Calculated properties

Formula; Symmetry; Case; Method; Remark; Result
WCoRh7; Fmm2; -; MACE-MPA-0 (machine-learned potential); -; "shear modulus (VRH average) 143.0 GPa; Hill-averaged Young's modulus 364.4 GPa; max. Γ phonon freq. (computed cell) 223.7 cm-1; ν_H 0.274; polycrystalline P-wave velocity 6.034 km s⁻¹; polycrystalline transverse sound velocity 3.366 km s⁻¹"
scandium monogermanide (ScGe); -; thin film exposing the (001) face, ca. 10 Å thick; DFT-HSE06; -; E_vac − E_F 2.72 eV
yttrium fluoroselenide (YSeF); P4/nmm; (1 0 1)-oriented surface, thickness t = 10.1 Å; DFT-PBEsol; -; ionization potential (IP) 4.58 eV
PtAuAl4; P4/mmm; -; MS-B86bl; -; average DOS within approximately ±0.4 eV of the Fermi level 0.358 states/eV per atom
Na3Sr3Sb2Bi; P-62m; (10-10)-oriented surface, thickness t = 21.3 Å; MS1; doubtful: it includes the strain energy of another functional's geometry; surface energy σ 0.62 J m⁻²
ordered Ge0.4Si0.6C; P1; In_Ge defect (next to 1 C), 1-in-8 replacement; r2SCAN+SOC; -; average DOS within approximately ±0.4 eV of the Fermi level 0.090 states/eV per atom
CoIn2; Fddd; (1 0 0)-oriented surface, thickness t = 6.4 Å; DFT-HSE06; -; E_vac − E_F 4.01 eV
mercury(II) tungstate (HgWO4); C2/c; Zn_Hg defect, 1-in-4 replacement; DFT-r2SCAN; -; "a 11.26 Å; unit-cell parameter b 6.039 Å; c 5.078 Å; average of the 2 shortest interatomic distances from the doping site 1.969 Å; lattice volume change on a per-atom basis -4.280 %"
TaNb2VN4; P3m1; (11-20)-oriented surface, thickness t = 7.2 Å; DFT-PBEsol; -; E_vac − E_F 4.17 eV
Pt9Sn2Bi; P4/mmm; neutral Bi_Pt defect (site 4 of 4), 24-atom simulation cell, with respect to the elemental phases; DFT-HSE06; doubtful: it includes the strain energy of another functional's geometry; defect formation enthalpy ΔH_f 2.23 eV
ordered MnCl0.5I2.5; Amm2; -; DFT-HSE06; -; net magnetic moment μ 1.00 μB/atom
MnFe2Co9; P4/mmm; -; MEAM (force field); -; bulk modulus 207 GPa